Within r2SCAN+D3(BJ), a neutral Ta vacancy in TaMoS3Te in P3m1 (simulation box of 24 atoms) is found to have a density of states within about 0.4 eV of the Fermi energy of 0.358 states/eV per atom.

Within PBEsol, PdNi2 in P-3m1 is found to have a lattice parameter along the a axis of 2.600 Å, a unit-cell parameter c of 6.161 Å, a D_calc of 10.30 g cm⁻³, an avg. NN distance r_NN of 2.475 Å and a minimum interatomic distance of 2.412 Å.

A 2D sheet of ordered InSe0.5S0.5 in C2/m (1 layer thick) was studied in PBE0@PBE, where its E_vac − E_VBM equals 6.38 eV.

HfTa2Si6 in C222 was studied in r2SCAN, where its density of states within about 0.4 eV of the Fermi energy equals 0.227 states/eV per atom.

A substitutional Br impurity at the S site (site 2 of 3) in NbWS3Se in P3m1 (substitution level 1/12) was studied in PBE+rVV10L, where its density of states within about 0.4 eV of the Fermi energy equals 0.309 states/eV per atom.

A (110) slab of MnS (manganese(II) sulfide) in Fm-3m (6.8 Å thick film) was studied in PBEsol (remark: doubtful: it includes the strain energy of another functional's geometry), where its surface energy equals 0.99 J m⁻².

Within PBEsol, the (010) Ba2SrSi6 surface in C2/m (4.0 Å thick film) is found to have a work function Φ of 3.59 eV.

Within PET-OMat-S (machine-learned potential), a substitutional Nb impurity at the W site in WC-type tungsten mononitride (substitution level 1/18) is found to have a substitution energy E_sub of -2.00 eV.

the (100) ordered Mg0.8Zn0.2S surface in C2/m (21.2 Å thick film) was studied in HSE06@PBE, where its E_vac − E_VBM equals 5.77 eV.

the (010) alpha-lithium metaborate surface (6.6 Å thick film) was studied in r2SCAN, where its E_vac − E_VBM equals 6.71 eV.

Within PBEsol+D3, LiO4I in I4_1/a (remark: doubtful: it relaxed to a cell whose proportions differ from the given one's by over 8%; without LO-TO splitting) is found to have a maximum zone-center phonon frequency (no LO-TO splitting) of 712 cm⁻¹.

the (110) L21 Co2FeSi surface (3.9 Å thick film) was studied in PBEsol, where its density of states within about 0.2 eV of the Fermi energy equals 0.813 states/eV per atom, its spin polarisation near the Fermi level equals -27.63 % and its largest single-site spin moment (m_max) equals 2.846 μ_B.

Within r2SCAN+rVV10, Se substituting for Br (5-fold site) in tetragonal CsAuBr3 perovskite in I4/mmm (1 in 18) is found to have a total spin magnetic moment of the cell of 1 μ_B and a largest single-site spin moment (m_max) of 0.393 μ_B.

Experiment gives AgInSe2 (I-42d) a formation enthalpy of -241.8 kJ/mol, or -0.6265 eV/atom. Within PBE+D3(BJ), AgInSe2 (silver indium selenide) in P4/nmm (remark: doubtful: it includes the strain energy of another functional's geometry) is found to have a formation enthalpy of -0.29 eV per atom.

Within r2SCAN+rVV10, ordered Hf0.5Zr0.5O2 in P2_1/m is found to have a calculated lowest direct band-gap energy E_dir of 4.916 eV.

Within r2SCAN, cubic boron arsenide is found to have a formation enthalpy of -0.11 eV per atom.